Calculated properties

LAK ΔSCF on r2SCAN geometries predicts that a Ga atom (neighbours O at 1.92, 1.94 and 2.05 Å; H at 1.70 Å; nearest metal Ga at 2.54 Å; 1.7 Å from the defect) at an O vacancy holding one H (charge -1; as H on metal; the missing O was bonded to 2 In and 2 Ga; nearest metals Ga at 1.9 Å, In at 2.1 Å, In at 2.2 Å, Ga at 2.3 Å and Ga at 3.6 Å) in non-crystalline In-Ga oxide of metal composition In:Ga = 1:1 (remark: not checked against measurements; a learned potential made the glass; metals trap two of the electrons, and in HSE06 such forms are almost never as stable as charge +1; without the cell's charged background, about 0.2 eV higher per unit of positive charge) has a Ga 2p BE shift vs. mean Ga BE of the defect-free film of -0.78 eV.